Simulation summary

compound & space group & theory & volume [A^3/atom] \\
\hline
tetragonal CuBO2 & I-42d & GGA-PBEsol & 8.0 \\